Simulation summary

Formula	System	Functional	Remark	Thermochemical threshold Eth(0 K) [eV]
the gas-phase ion-pair formation e⁻ + GaCl3(thf) → GaCl2(thf)⁺ + Cl⁻ + e⁻	thf: tetrahydrofuran	ωB97M-V//ωB97X-D3(BJ)	not checked against measurements	7.21
gas-phase dissociative attachment (e + ZrF(OH)2 → OH⁻ + ZrF(OH))	-	PBE0-D3(BJ)//ωB97X-D3(BJ)	not checked against measurements; a ground state's spin is unsure	4.00
the gas-phase dissociative ionization e⁻ + FNO2 → FNO + O⁺ + 2 e⁻	-	B2GP-PLYP-D3(BJ)//ωB97X-D3(BJ)	not checked against measurements	16.47
the gas-phase ion-pair formation e⁻ + Si(iBu)F2 → SiF2⁻ + iBu⁺ (rearranged) + e⁻	-	PBE0-D3(BJ)//ωB97X-D3(BJ)	not checked against measurements	7.78
gas-phase DEA pathway of FeF(CO)4 with FeF(CO)3⁻ as the ionic fragment and CO as the neutral fragment	-	PBE0-D3(BJ)//ωB97X-D3(BJ)	not checked against measurements; the double hybrid and the other functionals disagree	-1.67
the gas-phase dissociative ionization e⁻ + TiCp2Cl2 → TiCp2Cl + Cl⁺ + 2 e⁻	-	ωB97M-V//ωB97X-D3(BJ)	not checked against measurements	15.94
gas-phase dissociative ionization e⁻ + Zr(SiMe3)Cl3 → Zr(SiMe3)Cl2⁺ (rearranged) + Cl + 2 e⁻	-	B2GP-PLYP-D3(BJ)//ωB97X-D3(BJ)	not checked against measurements	11.43
reaction SiCl3(NH3)(g) + e⁻ → SiCl3⁺(g) + NH3(g) + 2e⁻	-	ωB97M-V//ωB97X-D3(BJ)	not checked against measurements	8.09
IrO2⁺ formation from gas-phase IrO2I (e⁻ + IrO2I → IrO2⁺ + I + 2e⁻)	-	ωB97M-V//ωB97X-D3(BJ)	not checked against measurements; includes a large, rough spin-orbit shift	12.98
I⁻ production by DEA to gas-phase SiFClI with SiFCl as the neutral fragment	-	ωB97M-V//ωB97X-D3(BJ)	not checked against measurements	-1.86
SnCl(NH2)2⁺ formation from gas-phase SnCl2(NH2)2 (e⁻ + SnCl2(NH2)2 → SnCl(NH2)2⁺ + Cl + 2e⁻)	-	PBE0-D3(BJ)//ωB97X-D3(BJ)	not checked against measurements	11.02
the gas-phase dissociative electron attachment e⁻ + Sb(CF3) → Sb⁻ + CF3	-	PBE0-D3(BJ)//ωB97X-D3(BJ)	not checked against measurements	0.94
the gas-phase dissociative electron attachment e⁻ + CoCl2(C2H4) → CoCl(C2H4) + Cl⁻	-	B2GP-PLYP-D3(BJ)//ωB97X-D3(BJ)	not checked against measurements; spin-contaminated	-0.51
the gas-phase dissociative ionization e⁻ + SiF(OMe) → Si(OMe) + F⁺ + 2 e⁻	-	B2GP-PLYP-D3(BJ)//ωB97X-D3(BJ)	not checked against measurements	23.83
gas-phase ion-pair formation e⁻ + AlMe2(nPr) → AlMe2⁺ + nPr⁻ + e⁻	-	B2GP-PLYP-D3(BJ)//ωB97X-D3(BJ)	not checked against measurements	9.49
gas-phase dissociative electron attachment e⁻ + Hdmap → CH3CH(CH2)OH⁻ + NMe2	parent molecule: 1-dimethylamino-2-propanol	B2GP-PLYP-D3(BJ)//ωB97X-D3(BJ)	not checked against measurements	2.81
gas-phase dissociative ionization e⁻ + GeH3(NHtBu) → GeH3 + NHtBu⁺ (rearranged) + 2 e⁻	-	PBE0-D3(BJ)//ωB97X-D3(BJ)	not checked against measurements	8.11
Cl⁻ production by DEA to gas-phase InF2Cl with InF2 as the neutral fragment	-	ωB97M-V//ωB97X-D3(BJ)	not checked against measurements	0.03
gas-phase dissociative ionization e⁻ + GeH2(PMe3) → GeH2⁺ (as loosely held pieces) + PMe3 + 2 e⁻	-	CCSD(T)//ωB97X-D3(BJ)	not checked against measurements	10.32
gas-phase dissociative ionization e⁻ + AlMe(OEt) → AlMe + OEt⁺ (rearranged) + 2 e⁻	-	B2GP-PLYP-D3(BJ)//ωB97X-D3(BJ)	not checked against measurements	9.70
Cl atom elimination from IrHCl2 upon gas-phase electron capture to leave the IrHCl⁻ anion	-	CCSD(T)//ωB97X-D3(BJ)	not checked against measurements	1.05
gas-phase dissociative electron attachment e⁻ + MgCl(NEt2) → Mg(NEt2) + Cl⁻	-	B2GP-PLYP-D3(BJ)//ωB97X-D3(BJ)	not checked against measurements	1.36
gas-phase dissociative electron attachment e⁻ + Ru(CO)3(py) → Ru(CO)2(py)⁻ + CO	py: pyridine	ωB97M-V//ωB97X-D3(BJ)	not checked against measurements	0.59
F⁻ production by DEA to gas-phase CHFBr2 with CHBr2 as the neutral fragment	-	r²SCAN-D4//ωB97X-D3(BJ)	not checked against measurements	1.19
reaction BH(NH3)(g) + e⁻ → BH⁻(g) + NH3⁺(g) + e⁻	-	ωB97M-V//ωB97X-D3(BJ)	not checked against measurements; a ground state's spin is unsure	10.65
gas-phase dissociative ionization e⁻ + VO(OiPr)2 → V(OiPr)2 + O⁺ + 2 e⁻	-	r²SCAN-D4//ωB97X-D3(BJ)	not checked against measurements	20.17
electron-induced loss of a singly charged fluorine cation from gas-phase TaF5(OH2) leaving neutral TaF4(OH2) and 2 free electrons	-	B2GP-PLYP-D3(BJ)//ωB97X-D3(BJ)	not checked against measurements	23.66
dipolar dissociation (DD) channel e⁻ + HfH2Cl → Cl⁻ + [HfH2]⁺ + e⁻ (gas phase)	-	ωB97M-V//ωB97X-D3(BJ)	not checked against measurements	8.88
the gas-phase ion-pair formation e⁻ + SnH2(OMe2) → SnH(OMe2)⁺ + H⁻ + e⁻	-	CCSD(T)//ωB97X-D3(BJ)	not checked against measurements	7.99
the gas-phase dissociative ionization e⁻ + GeCl2(NH3) → GeCl(NH3) + Cl⁺ + 2 e⁻	-	B2GP-PLYP-D3(BJ)//ωB97X-D3(BJ)	not checked against measurements	17.02
dissociative electron attachment to gas-phase Sn(OAc)2 yielding rearranged Sn(OAc)⁻ and OAc	-	B2GP-PLYP-D3(BJ)//ωB97X-D3(BJ)	not checked against measurements	3.39
the gas-phase dissociative ionization e⁻ + SiMe(NH2)3 → SiMe(NH2)2 + NH2⁺ + 2 e⁻	-	ωB97M-V//ωB97X-D3(BJ)	not checked against measurements	15.95